With r2SCAN, we obtain for PrInSe2 (Amm2) a formation energy of -1.62 eV per atom.
In experiments on Te2As2Se (amorphous), the optical gap is 1.2 eV (absorption gap extrapolated to 0 K). Calculations on Te$_{2}$As$_{2}$Se (C2/m, no. 12) with GW (G₀W₀@r2SCAN) yield a computed band gap of 0.77 eV.
With SOGGA, we obtain for Ga$_{3}$Sb$_{3}$Te$_{4}$Se$_{2}$ (P$\bar{1}$, no. 2) (remark: without LO-TO splitting) a highest zone-center phonon of 147 cm⁻¹.
Calculations on GaInPSb (P3m1, no. 156) (shear strain of +4.5% between the [0001] and [1$\bar{1}$00] directions) with HISS yield a computed band gap of 0.91 eV.